Calculated properties

formula  system  method  remark  result
amorphous SiO2 with 4.1 F per nm²  C atom (bonded to 3 H and C; one of 3 alike) of intact adsorbed (3-aminopropyl)triethoxysilane, coverage 0.69 per nm²  r2SCAN ΔSCF on r2SCAN+rVV10 geometries  not checked against measurements; one small patch, and a learned potential made the glass; the surface is metastable, as it has a lower form  core-level C 1s binding-energy shift (relative to C bonded to 3 H and C in gaseous APTES) 0.63 eV; initial-state part of the C 1s shift (relative to C bonded to 3 H and C in gaseous APTES) 1.05 eV; final-state (screening) part of the C 1s shift (relative to C bonded to 3 H and C in gaseous APTES) -0.42 eV
pristine molybdenum (110) substrate  C atom (in C6H5S; bonded to H and 2 C, and to Mo of the surface; C-C 1.43 to 1.44 Å, C-surface Mo 2.55 Å; one of 2 alike) of reacted PhSH (split into C6H5S (on Mo) and H (on Mo)), adsorbed at a surface density of 0.89 × 10¹⁴ per cm²  RPBE ΔSCF on r2SCAN+rVV10 geometries  not checked against measurements; other products may be lower  core-level C 1s binding-energy shift (relative to C bonded to H and 2 C in gaseous PhSH, C-C 1.39 to 1.40 Å, after adding the adsorbate-free surface's work function) -1.07 eV
4H-SiC with a nitrided SiO2 dielectric on its polar faces  C atom (bonded to 4 Si at 1.86 to 1.92 Å; 2.4 Å from the defect's centre; 3.3 Å into the 4H-SiC from the interface at the C face (000-1) of 4H-SiC) at interstitial H (charge -1; 2.1 Å into the 4H-SiC from the interface at the C face (000-1) of 4H-SiC) in a stack  HSE06 ΔSCF  atoms' shifts narrowly missed their lab check; one small model of the interface  E_B(C 1s) − ⟨E_B⟩(C 1s inside defect-free 4H-SiC) -0.43 eV
hydroxylated (001) surface of monoclinic HfO2 with 7.6 bridging OH groups per nm²  C atom (in C8H26N4Zr; bonded to 3 H and N; one of 8 alike) of reacted Zr(NMe2)4 (turned into C8H26N4Zr (with H2 from the slab, on O)), adsorbed at a surface density of 0.95 × 10¹⁴ per cm²  HSE06 ΔSCF on r2SCAN+rVV10 geometries  not checked against measurements; other products may be lower  C 1s core-level shift (CLS) vs. gas-phase Zr(NMe2)4 C bonded to 3 H and N, mean of 8 alike atoms 0.42 eV